Simulation summary

Si in Fd-3m, ordered alloy with C on 1 of 16 Si sites, neutral Si15C cell of symmetry F-43m, in shear on (111) along [11-2], other stresses relaxed by r²SCAN (remark: not checked against measurements; earlier instabilities weren't tested) => ideal shear strength (first maximum of the true stress) 8.81 GPa, shear strain (engineering) at peak stress 28 %, relative change in theoretical shear strength compared with the undoped material -6.9 %
a-Al2O3, reaction Al-O + H2O → Al-OH + H-O of one molecule with one Al-O bond, one site chosen for a low-lying transition state, bond length 1.72 Å, 4 O on the attacked Al, 3 Al on the leaving O at 127° and 148° to the bond, molecule alongside prior to reaction by r²SCAN+rVV10 (remark: a learned potential made the glass; other bonds change too) => Al···O separation of the attacked centre and the leaving atom 1.69 angstrom, distance from the molecule-derived O to the attacked Al site 3.14 angstrom, distance between the O of the molecule and the transferred H 0.98 angstrom, distance of the transferred hydrogen atom from the leaving oxygen atom 3.13 angstrom